Simulation summary

## monoclinic ZrO2 (P2_1/c, no. 14), palladium-on-zirconium substitution (Pd_Zr), charge -3, spin 1/2, about C1 symmetry, nucleus: O with 3 Zr at 2.12 to 2.17 Å and 1 Pd at 2.26 Å, 2.26 Å from the atom with the most spin
r2SCAN on HSE06 geometries results
remark: the sign means little, as η is near 1
C_Q(¹⁷O): 1.30 MHz

## Si-site Co at the commensurate tetragonal MoSi2(110)/TiN(111) heterointerface, Ti-terminated on the TiN side, areal solute density 1/0.71 nm⁻², commensurate 4:9 surface cells, θ = 0.1°, ε(TiN) = 0.9%, 0.6%
GGA-PBEsol results
remark: the same calculation in r2SCAN missed its lab check; an idealized interface, with no sites tried inside the TiN; the conductor would break within itself first
change in Griffith work of interfacial separation per solute atom (Rice-Wang, negative if embrittling), solute on the MoSi2 fracture surface: -0.67 eV

## amorphous In-Ga-Zn oxide (In:Ga:Zn = 1:3:6), O atom (bonded to 1 In, 1 Ga and 1 Zn; to 1 In, 1 Ga and 2 Zn without the defect; 2.28 Å from the defect) at an O vacancy holding one H (charge +1; as H on metal; the missing O was bonded to 1 In, 1 Ga and 2 Zn; nearest metals Zn at 1.9 Å, Zn at 2.0 Å, Ga at 2.4 Å, In at 2.4 Å and Zn at 2.9 Å)
LAK on r2SCAN geometries results
remark: such values missed their lab check; a learned potential made the glass
C_Q (e²qQ/h) of ¹⁷O: 4.85 MHz

## gas-phase dissociative ionization e⁻ + AsMe2(OtBu) → AsMe(OtBu)⁺ + CH3 + 2 e⁻
ωB97M-V//ωB97X-D3(BJ) results
remark: not checked against measurements
reaction threshold energy from thermochemistry at 0 K: 9.67 eV

## Rh(CH2CHCH2)2 adsorbed on Rh(100)
rev-vdW-DF2 results
rhodium–hydrogen bond length in the adsorbate: 1.92 Å

## α-SiO2 (quartz) (10-10) with 7.6 vicinal Si–OH per nm², etch step (*O)3Si(OH) + HF(g) + HF(g) → (*O)2SiF(OH) + *OH + HF(g) (HF breaking the Si-O back bond, with a second HF as the proton's relay), 1.31 nm² slab model
HSE06-D3(BJ)//r2SCAN+rVV10 with a ωB97M-V cluster correction results
remark: r2SCAN+rVV10 missed its lab check on barriers
activation barrier relative to the adsorbed reactants: 1.97 eV
ΔE_TS vs. isolated reactants: 0.87 eV
energy barrier for the reverse reaction, starting from an intermediate: 0.37 eV

## La-doped antipolar orthorhombic Pbca ZrO2 with 6.25% La on the cation sites and 1.56% charge-compensating O vacancies on the O sites, epitaxial constraint: polar phase (001), biaxial strain +1%, orientation of lowest energy for this phase, 1 SQS, Zr30La2O63
r²SCAN results
remark: not checked against measurements
energy relative to the polar orthorhombic Pca2_1 film: -4.2 meV per formula unit

## reduced-density amorphous InGaZnO4 (ρ = 4.75 g cm⁻³), O atom (neighbours Ga at 1.84 Å (which has 4 O), Ga at 1.96 Å (4 O), In at 2.08 Å (4 O)), defect-free, melt-quenched sample 6, broadened by 1 eV, energy scale aligned to the experimental peak of ZnO
LAK with a full core hole on r2SCAN geometries results
remark: such values missed their lab check; a learned potential made the glass
O K-edge absorption onset at a cross section of 0.25 Mb: 531.97 eV
O K-edge XAS centroid (528–548 eV): 538.48 eV
O K-edge XAS peak position (1st of 2 peaks): 533.3 eV
position of the 2nd of 2 oxygen K-edge absorption peaks: 536.4 eV